Calculated properties

hexagonal Mg3Ca [P63/mmc] by r2SCAN => states at the Fermi level 0.51 per eV per atom
rhombohedral In2AgMg4Sr [R-3m] by r2SCAN => resistivity times mean free path along worst axis 27.5 ×10⁻¹⁶ Ω m²
orthorhombic InBaNaS3 [Cmcm] by HSE06 => computed least direct gap 2.67 eV, computed band gap with spin-orbit coupling 2.57 eV
RbAc2US6 [R3] by r²SCAN+rVV10 shifted to the HSE06 gap => refractive index at 589 nm (across c) 2.32, refractive index at 589 nm (along c) 2.30
monoclinic CuCeS2 [P21/c] by r2SCAN => mean Bader charge (Ce) 1.85 e, mean Bader charge (Cu) 0.45 e, mean Bader charge (S) -1.15 e
monoclinic Ti2TeSe [P21/c] by r2SCAN => states at the Fermi level per eV per atom of its element (Ti 3d) 0.98, states at the Fermi level per eV per atom of its element (Te 5s) 0.005, states at the Fermi level per eV per atom of its element (Te 5p) 0.12, states at the Fermi level per eV per atom of its element (Se 4p) 0.063
orthorhombic Ir6Hf5Mg [Immm] by r2SCAN => states at the Fermi level per eV per atom of its element (Hf 5d) 0.57, states at the Fermi level per eV per atom of its element (Ir 5d) 0.33
hexagonal IrFe2Ba3O9 [P63mc] by r²SCAN+U => other spins edge below the valence band top 0.23 eV, other spins edge above the conduction band bottom 2.08 eV
tetragonal Cu2Ca5N4 [P4/ncc] by r²SCAN + spin-orbit coupling => valence spin splitting 0.00 meV, valence spin splitting coefficient α 0.00 eV Å, conduction spin splitting 0.00 meV, conduction spin splitting coefficient α 0.00 eV Å
LaCu3Co4O12 [Im-3] by HSE06 => computed least direct gap 2.15 eV, computed band gap with spin-orbit coupling 2.11 eV
Na2Ag2CaBr6 [C2/m] by r²SCAN+rVV10 => field gradient Vzz (Ca) -0.82 ×10²¹ V/m², field gradient's asymmetry (Ca) 0.35, quadrupole coupling size (Ca) 0.805 MHz, highest NQR line (Ca) 0.170 MHz
orthorhombic SnCu2Y2 [Immm] by r2SCAN => mean Bader charge (Y) 1.57 e, mean Bader charge (Cu) -1.03 e, mean Bader charge (Sn) -1.06 e